Formula  Symmetry  Functional  E_form [eV atom⁻¹]  observed
Ga2MgGeO6  R3  DFT (r2SCAN)  -2.2  -
RhCo3Si2  P-3m1  DFT (r2SCAN)  -0.4  -
SnSF2  P3m1  r2SCAN+rVV10  -1.7  -
FeHfSrBaPN2H  P4/nmm  DFT (r2SCAN)  -1.0  -
ZnSrO  P4/nmm  DFT (r2SCAN)  -1.8  -
Os4Cu3O12  P2/m  r2SCAN+U  -1.0  -
VO2  Pca2_1  hybrid DFT (HSE06)  -2.6  VO2 (monoclinic, P21/c): formation enthalpy -718 kJ/mol, or -2.48 eV/atom (298 K)
SnMn7O12  Pa-3  r2SCAN+U  -2.0  -
LiSi2N3  Cmc2_1  PBE0  -1.2  -
Mn2SrAs2  Pnma  DFT (r2SCAN)  -0.9  -
Li3La8Mn2Sb3O24  P-1  r2SCAN+U  -3.0  -
Cu3SF  Amm2  r2SCAN+rVV10  -0.5  -
BaCrMoTe4  Pnma  DFT (r2SCAN)  -0.8  -
Ru2CoS6  Pnnm  r2SCAN+rVV10  -0.6  -
HfZn3O5  Pca2_1  DFT (r2SCAN)  -2.3  -
Sn2GaCr2V3  I4/m  DFT (r2SCAN)  0.0  -
ZrGa2O3  P2_1/c  DFT (r2SCAN)  -2.4  -
Tc3La2O9  P-3c1  hybrid DFT (HSE06)  -2.3  -
NbFeCuLiO5  C2  DFT (r2SCAN)  -2.0  -
SrB2O5H2  Cm  r2SCAN+rVV10  -2.4  -
ZnCu2O4  Fd-3m  DFT (r2SCAN)  -0.9  -
SrHgNb2O7  Imma  hybrid DFT (HSE06)  -2.5  -
Cu5FeRh6O13  P21  r2SCAN+U  -0.9  -
AlGa4Co  I4/mcm  DFT (r2SCAN)  -0.1  -